| Formula | Space group | Functional | Result |
|---|---|---|---|
| InAlPBi | P3m1, #156 | PBEsol+D3(BJ) | average DOS within approximately ±0.2 eV of the Fermi level 0.289 states/eV per atom; average Fermi velocity 3.898 10⁵ m/s |
| Ti4CrFe3 | P4/mmm, #123 | GGA-PBEsol | average DOS within approximately ±0.2 eV of the Fermi level 0.651 states/eV per atom |